Relaxed structures from a DFT study of interstitial H near the interface of HfO2 on GaN(0001)

They can include metastable forms and reference structures, such as a clean host or a free molecule. Learned potentials proposed many of the starting structures, and made any amorphous part.

A periodic cell (Ga150H9Hf72N150O146, net moment 1 μB), relaxed in HSE06:
527
Lattice="11.037 11.47 0 -11.92 11.47 0 0.3635 -0.1144 23.3649" pbc="T T T"
N -2.525 2.601 0.09
N 2.57 3.967 0.115
N -6.585 6.387 0.123
N 4.888 6.393 0.129
N 1.826 6.996 0.112
N -1.227 7.875 0.099
N -10.483 10.252 0.118
N 0.977 10.276 0.084
N -5.201 11.893 0.086
N 6.283 11.897 0.087
N -2.968 14.075 0.091
N -6.143 14.851 0.084
N 5.337 14.85 0.086
N 2.129 15.449 0.118
N 1.398 18.496 0.149
N -1.667 19.342 0.099
N 0.571 1.586 0.197
N -0.502 4.718 0.154
N -4.479 8.636 0.21
N 7.005 8.634 0.209
N -7.312 9.345 0.22
N 4.189 9.361 0.188
N 0.129 13.071 0.196
N -0.942 16.196 0.156
N -3.468 5.638 0.276
N -2.151 10.929 0.332
N 9.332 10.925 0.335
N -3.912 17.109 0.276
N -8.251 12.446 0.372
N 3.226 12.451 0.372
Ga 4.371 4.574 0.721
Ga 0.563 8.43 0.686
Ga -2.66 9.079 0.727
Ga 3.933 16.042 0.723
Ga 0.114 19.898 0.705
Ga -3.098 20.546 0.727
Ga -0.743 2.908 0.828
Ga -3.93 3.788 0.782
Ga 1.262 5.252 0.795
Ga -1.641 6.109 0.826
Ga -5.639 10.078 0.845
Ga 5.852 10.081 0.841
Ga -8.68 10.595 0.77
Ga 2.796 10.594 0.752
Ga -3.437 12.318 0.789
Ga 8.047 12.316 0.791
Ga -1.187 14.387 0.829
Ga -4.374 15.26 0.782
Ga 0.821 16.733 0.804
Ga -2.086 17.58 0.828
Ga -4.846 6.861 0.948
Ga 3.541 7.619 0.885
Ga -6.528 13.099 0.873
Ga 4.952 13.098 0.873
Ga -9.672 13.667 0.903
Ga 1.805 13.674 0.904
Ga -5.29 18.333 0.948
Ga 3.116 19.079 0.895
Ga -11.813 11.384 0.993
Ga -0.34 11.396 0.985
H 2.234 8.903 1.648
N 4.445 4.572 2.722
N 0.5 8.39 2.727
N -2.599 9.137 2.727
N 4.003 16.047 2.723
N 0.072 19.863 2.71
N -3.037 20.606 2.728
N -0.8 3.003 2.796
N -3.902 3.815 2.756
N 1.358 5.317 2.762
N -1.702 6.1 2.782
N 3.589 7.611 2.833
N -5.653 9.977 2.8
N 5.827 9.977 2.797
N -8.749 10.667 2.763
N 2.733 10.681 2.776
N -3.451 12.234 2.755
N 8.028 12.233 2.757
N -6.54 13.011 2.805
N 4.941 13.015 2.806
N -9.65 13.727 2.838
N 1.828 13.733 2.839
N -1.242 14.475 2.797
N -4.344 15.286 2.756
N 0.916 16.79 2.767
N -2.141 17.573 2.783
N 3.137 19.092 2.822
N -4.813 6.857 2.852
N -0.375 11.417 2.884
N -5.251 18.326 2.852
N -0.815 22.884 2.89
Ga -2.576 2.536 3.412
Ga 2.697 4.059 3.404
Ga -0.393 4.802 3.413
Ga -3.459 5.587 3.429
Ga 4.898 6.325 3.434
Ga 1.797 7.098 3.408
Ga -1.27 7.891 3.391
Ga -4.351 8.667 3.413
Ga 7.132 8.666 3.412
Ga -7.421 9.419 3.406
Ga 4.063 9.42 3.411
Ga -10.496 10.139 3.427
Ga 0.977 10.146 3.437
Ga -2.17 10.913 3.412
Ga 9.31 10.912 3.414
Ga -5.207 11.744 3.429
Ga 6.272 11.744 3.429
Ga -8.309 12.448 3.409
Ga 3.173 12.464 3.414
Ga -3.018 14.007 3.411
Ga -6.122 14.804 3.395
Ga 5.357 14.809 3.395
Ga 2.256 15.534 3.406
Ga -0.835 16.274 3.415
Ga -3.897 17.058 3.43
Ga 4.447 17.806 3.43
Ga 1.356 18.577 3.401
Ga -1.694 19.365 3.384
Ga 0.506 1.747 3.466
Ga 0.063 13.22 3.465
N 0.499 1.761 5.406
N 2.707 4.065 5.365
N -0.386 4.818 5.378
N -3.465 5.593 5.381
N 4.914 6.351 5.38
N 1.814 7.11 5.369
N -1.265 7.885 5.36
N -4.347 8.649 5.37
N 7.133 8.648 5.37
N -7.43 9.405 5.364
N 4.049 9.405 5.367
N 0.954 10.159 5.387
N -2.153 10.926 5.368
N 9.326 10.926 5.369
N -5.216 11.709 5.372
N 6.262 11.709 5.372
N -8.316 12.459 5.36
N 3.164 12.463 5.365
N 0.058 13.231 5.405
N -3.02 13.997 5.376
N 8.459 13.998 5.376
N -6.114 14.78 5.351
N 5.365 14.781 5.351
N 2.266 15.536 5.366
N -0.827 16.288 5.379
N -3.905 17.063 5.382
N 4.47 17.824 5.377
N 1.373 18.582 5.365
N -1.702 19.356 5.356
N 0.514 21.628 5.382
Ga 2.278 2.268 5.981
Ga -0.818 3.042 6.032
Ga 4.476 4.57 5.993
Ga 1.377 5.33 6.01
Ga -1.699 6.103 6.012
Ga -4.799 6.871 6.007
Ga 6.681 6.87 6.008
Ga 3.584 7.627 5.999
Ga 0.493 8.38 6.018
Ga 8.893 9.15 6.021
Ga -2.588 9.151 6.023
Ga -5.669 9.921 6
Ga 5.811 9.921 6.002
Ga -8.755 10.675 5.996
Ga 2.725 10.676 5.998
Ga -0.385 11.437 5.999
Ga 11.095 11.435 5.996
Ga -3.456 12.209 6.013
Ga 8.023 12.208 6.014
Ga -6.546 12.982 5.969
Ga 4.934 12.984 5.971
Ga 1.835 13.741 5.984
Ga -1.26 14.513 6.032
Ga -4.345 15.275 5.996
Ga 7.134 15.275 5.996
Ga 4.035 16.043 5.992
Ga 0.936 16.803 6.008
Ga -2.139 17.576 6.011
Ga 3.141 19.099 5.998
Ga 0.053 19.851 6.017
N 2.279 2.269 7.927
N 4.488 4.571 7.936
N -5.676 9.912 7.95
N -8.761 10.677 7.944
N 2.717 10.677 7.945
N 11.094 11.453 7.949
N -6.536 12.965 7.91
N 4.943 12.966 7.911
N 1.838 13.74 7.929
N -4.336 15.27 7.948
N 7.143 15.27 7.949
N 4.047 16.042 7.935
N -0.809 3.047 8.006
N 1.379 5.333 7.977
N -1.703 6.102 7.976
N -4.803 6.875 7.968
N 6.676 6.875 7.969
N 3.579 7.626 7.962
N 0.486 8.383 7.976
N -2.588 9.156 7.981
N 8.892 9.156 7.98
N 5.803 9.912 7.951
N -0.384 11.454 7.951
N -3.454 12.194 7.967
N 8.025 12.194 7.967
N -1.251 14.517 8.006
N 0.938 16.804 7.976
N -2.145 17.573 7.974
N 3.137 19.097 7.961
N 0.045 19.853 7.976
Ga 2.727 4.048 8.544
Ga -8.301 12.471 8.535
Ga 3.177 12.472 8.536
Ga -6.114 14.744 8.533
Ga 5.365 14.745 8.534
Ga 2.286 15.519 8.544
Ga 0.532 1.75 8.591
Ga -0.386 4.846 8.637
Ga -3.477 5.596 8.583
Ga 4.905 6.355 8.593
Ga 1.818 7.121 8.605
Ga -1.284 7.882 8.643
Ga -4.354 8.662 8.632
Ga 7.125 8.662 8.632
Ga -7.435 9.41 8.593
Ga 4.044 9.409 8.593
Ga 0.941 10.183 8.562
Ga -2.126 10.929 8.637
Ga 9.353 10.929 8.636
Ga -5.23 11.687 8.582
Ga 6.249 11.687 8.584
Ga 0.09 13.221 8.592
Ga -3.029 13.975 8.581
Ga 8.449 13.975 8.581
Ga -0.827 16.317 8.636
Ga -3.918 17.066 8.582
Ga 4.464 17.826 8.593
Ga 1.377 18.592 8.605
Ga -1.725 19.353 8.642
Ga 0.499 21.653 8.562
N 2.76 4.037 10.481
N -3.501 5.587 10.533
N -7.45 9.416 10.548
N 4.028 9.416 10.549
N 0.935 10.197 10.497
N -5.222 11.671 10.528
N 6.256 11.671 10.529
N -8.279 12.479 10.459
N 3.2 12.479 10.46
N -6.107 14.724 10.459
N 5.372 14.724 10.46
N 2.32 15.507 10.48
N -3.943 17.057 10.532
N 0.493 21.668 10.496
N 0.564 1.764 10.565
N -0.377 4.855 10.648
N 4.877 6.355 10.559
N 1.796 7.117 10.588
N -1.292 7.881 10.601
N -4.365 8.676 10.585
N 7.114 8.676 10.585
N -2.101 10.936 10.6
N 9.378 10.936 10.6
N 0.123 13.234 10.565
N -3.03 13.953 10.552
N 8.448 13.953 10.553
N -0.818 16.326 10.646
N 4.436 17.825 10.559
N 1.355 18.588 10.588
N -1.733 19.351 10.6
Ga -4.373 15.255 11.049
Ga 2.367 2.268 11.123
Ga -0.807 3.027 11.068
Ga 4.523 4.528 11.114
Ga 1.465 5.28 11.13
Ga -4.813 6.893 11.143
Ga 6.665 6.893 11.142
Ga 0.467 8.449 11.117
Ga -8.773 10.719 11.08
Ga 2.706 10.719 11.08
Ga 1.926 13.738 11.122
Ga -1.248 14.497 11.067
Ga 7.105 15.254 11.051
Ga 4.082 15.998 11.115
Ga 1.023 16.75 11.129
Ga 0.026 19.92 11.117
Ga 3.563 7.655 11.188
Ga -0.342 11.45 11.249
Ga 11.137 11.45 11.249
Ga -3.48 12.138 11.161
Ga 7.999 12.138 11.162
Ga -6.526 12.96 11.158
Ga 4.953 12.96 11.159
Ga 3.122 19.126 11.187
Ga -1.778 6.122 11.294
Ga -2.601 9.159 11.335
Ga 8.877 9.159 11.335
Ga -5.709 9.939 11.264
Ga 5.77 9.939 11.264
Ga -2.219 17.592 11.293
O -0.886 2.787 12.917
O 2.051 5.271 12.944
H -2.626 9.251 12.89
H 8.853 9.252 12.89
O -8.979 11.03 12.862
O 2.5 11.029 12.862
O -1.327 14.258 12.916
O 7.07 15.15 12.921
O -4.41 15.15 12.919
O -7.129 15.693 12.941
O 4.351 15.693 12.941
O 1.61 16.741 12.943
O 2.494 2.396 13.018
O -5.074 6.889 12.985
O 6.404 6.89 12.984
O 0.633 8.627 12.99
O -6.558 12.742 12.96
O 4.921 12.742 12.96
O 2.055 13.865 13.017
O 0.192 20.099 12.989
O 0.331 0.085 13.12
O -2.211 6.242 13.069
O 3.39 7.864 13.073
O -5.834 9.919 13.124
O 5.644 9.919 13.124
O -0.11 11.554 13.119
O -3.615 12.079 13.083
O 7.863 12.078 13.084
O -2.654 17.714 13.067
O 2.95 19.334 13.072
Hf 1.535 7.048 13.892
Hf -3.109 13.938 13.893
Hf 8.37 13.937 13.895
Hf 1.094 18.52 13.89
Hf 0.692 1.933 13.982
Hf 0.251 13.403 13.98
Hf -5.051 5.094 14.085
Hf -5.493 16.565 14.084
Hf -6.339 8.036 14.18
Hf 5.139 8.036 14.179
Hf -8.005 12.296 14.166
Hf 3.473 12.296 14.166
Hf 3.334 4.342 14.331
Hf -10.253 10.204 14.332
Hf 1.226 10.204 14.33
Hf 2.893 15.813 14.33
O 4.698 6.032 14.61
Hf -4.603 11.085 14.611
Hf 6.875 11.085 14.612
O 4.258 17.501 14.611
O -0.037 5.992 14.693
O -0.479 17.463 14.688
O -2.49 4.094 15.047
Hf -2.049 6.187 15.005
O -4.669 9.01 14.982
O 6.809 9.01 14.983
O -2.932 15.566 15.044
Hf -2.49 17.66 15.003
O -10.045 12.28 15.145
O 1.431 12.279 15.145
O 1.476 3.416 15.199
O -8.4 10.459 15.166
O 3.077 10.46 15.167
O 1.037 14.886 15.196
O -1.022 1.835 15.359
O 2.414 5.913 15.425
O -1.462 13.306 15.357
O -7.95 14.002 15.448
O 3.529 14.001 15.45
O 1.974 17.384 15.421
O 1.447 8.287 15.474
O -6.353 11.854 15.544
O 5.124 11.854 15.544
O -4.18 13.177 15.494
O 7.296 13.174 15.495
O 1.006 19.758 15.471
O -4.046 6.286 15.555
O -4.487 17.758 15.554
O -0.155 10.166 15.794
O -5.898 15.558 15.774
O 5.58 15.557 15.777
O -0.595 21.637 15.797
O -2.942 10.739 15.866
O 8.536 10.737 15.867
O -7.195 8.38 16.104
O 4.285 8.382 16.105
O -1.792 7.945 16.22
O -2.234 19.415 16.223
Hf 0.696 4.955 16.332
Hf 0.255 16.425 16.326
Hf -3.64 8.873 16.659
Hf 7.837 8.87 16.661
Hf -1.202 11.655 16.673
Hf 10.272 11.652 16.674
Hf -5.903 13.691 16.694
Hf 5.575 13.691 16.695
Hf -2.101 3.143 16.894
O -1.501 5.269 16.858
Hf -7.29 10.386 16.855
Hf 4.189 10.388 16.856
Hf -2.543 14.614 16.89
O -1.941 16.741 16.854
Hf 2.983 7.127 17.002
Hf -9.392 13.684 17.04
Hf 2.088 13.688 17.041
Hf 2.541 18.593 17.002
O -5.252 10.161 17.146
O 6.228 10.163 17.146
Hf -0.004 8.588 17.163
Hf -0.443 20.057 17.167
O 4.654 5.861 17.312
O 4.215 17.333 17.316
O 2.428 4.344 17.363
Hf -4.796 5.457 17.412
O 1.991 15.818 17.357
Hf -5.24 16.928 17.409
O 0.841 1.218 17.542
O 0.732 6.604 17.503
O 0.403 12.688 17.546
O 0.297 18.071 17.495
O -0.106 3.623 17.628
O -4.375 14.919 17.568
O 7.104 14.916 17.569
O -0.547 15.091 17.619
O -8.371 11.987 17.705
O 3.108 11.99 17.707
O -4.552 7.495 17.886
O 6.916 7.497 17.887
O 2.063 8.898 17.86
O 1.621 20.365 17.86
O -2.114 12.917 18.027
O 9.366 12.915 18.032
O -7.491 14.297 18.095
O 3.984 14.296 18.101
O -0.85 10.199 18.181
O -1.292 21.67 18.184
O -5.808 12.388 18.346
O 5.674 12.389 18.348
O -3.284 9.577 18.669
O 8.195 9.574 18.671
Hf 3.831 4.729 18.796
O -3.07 5.783 18.832
O -7.064 9.845 18.85
Hf 3.389 16.202 18.8
O -3.509 17.265 18.824
Hf -1.103 5.611 18.867
O 4.416 9.849 18.851
Hf -1.545 17.09 18.86
O 3.074 6.718 19.069
O -1.06 7.639 19.119
O 2.628 18.186 19.071
O -1.465 19.114 19.116
Hf 0.053 2.259 19.196
Hf -5.106 10.564 19.168
Hf 6.376 10.566 19.168
Hf -0.391 13.737 19.194
O -6.049 16.311 19.239
O 5.428 16.31 19.242
O 2.144 2.71 19.326
O 1.687 14.21 19.33
Hf -7.588 12.622 19.61
Hf 3.898 12.619 19.614
O -1.404 3.713 19.657
Hf -3.568 7.587 19.707
Hf -8.627 8.916 19.717
Hf 2.85 8.925 19.716
O -1.845 15.193 19.651
Hf -4.023 19.057 19.713
Hf -1.835 10.477 19.945
Hf 9.647 10.473 19.949
O -0.075 0.559 20.308
O -0.528 12.037 20.303
O -5.043 8.907 20.431
O 6.431 8.908 20.433
O -9.15 10.696 20.365
O 2.332 10.707 20.359
O -3.564 11.634 20.43
O 7.921 11.632 20.432
O 1.373 5.096 20.736
O -6.207 11.531 20.737
O 5.278 11.532 20.738
O -6.37 13.972 20.691
O 5.114 13.972 20.695
O 1.344 7.884 20.835
O 0.925 16.588 20.783
O 0.916 19.358 20.858
O 3.912 4.699 20.952
O -2.443 8.74 20.993
O 3.469 16.172 20.955
O -2.88 20.201 20.985
O -1.402 5.893 21.076
O -7.475 7.922 21.132
O 3.994 7.923 21.131
Hf -5.757 15.874 21.148
O -1.853 17.367 21.071
O -4.588 6.458 21.18
O -0.322 9.867 21.234
Hf 5.722 15.875 21.15
O -5.036 17.925 21.18
O 0.205 2.841 21.296
Hf -0.643 7.832 21.293
O -8.962 12.938 21.334
O 2.516 12.949 21.328
O -0.244 14.315 21.294
O -3.985 14.875 21.279
O 7.494 14.877 21.283
Hf -1.077 19.296 21.295
O -0.766 21.333 21.251
Hf 2.149 3.332 21.434
Hf 2.634 6.43 21.41
Hf 1.7 14.812 21.44
Hf 2.204 17.907 21.443
Hf -4.828 12.804 21.495
Hf 6.658 12.807 21.497
Hf -10.48 11.407 21.617
Hf 0.994 11.421 21.605
Hf -1.475 3.918 21.684
Hf -1.921 15.393 21.68
Hf -5.695 8.021 22.065
Hf 5.773 8.024 22.069
H -3.208 5.758 22.651
H -1.682 10.811 22.688
H 9.803 10.809 22.692
H -7.945 12.436 22.72
H 3.532 12.444 22.72
H -3.652 17.23 22.651
